Calculated properties

ωB97M-V//ωB97X-D3(BJ) gives gaseous AlMe2Br (name: bromodimethylaluminium) a C 2p component of the MO emptied upon vertical ionization of 49 %, a Br 4p component of the MO emptied upon vertical ionization of 41 % and a r.m.s. radius of the orbital that loses an electron on vertical ionisation of 2.2 Å.
ωB97M-V//ωB97X-D3(BJ) gives gaseous TiCl3(OPh) (name: trichloro(phenoxo)titanium) a C 2p component of the MO emptied upon vertical ionization of 81 %, an O 2p component of the MO emptied upon vertical ionization of 12 % and a r.m.s. radius of the orbital that loses an electron on vertical ionisation of 2.1 Å.
ωB97M-V//ωB97X-D3(BJ) gives gaseous AlHEt2 (name: diethylhydridoaluminium) a C 2p component of the MO emptied upon vertical ionization of 72 %, a H 1s component of the MO emptied upon vertical ionization of 13 %, an Al 3p component of the MO emptied upon vertical ionization of 9 % and a r.m.s. radius of the orbital that loses an electron on vertical ionisation of 2.1 Å.
ωB97M-V//ωB97X-D3(BJ) predicts that gaseous MeC≡CMe (name: 2-butyne) has a C 2p component of the MO emptied upon vertical ionization of 86 %, a H 1s component of the MO emptied upon vertical ionization of 12 % and a r.m.s. radius of the orbital that loses an electron on vertical ionisation of 1.5 Å.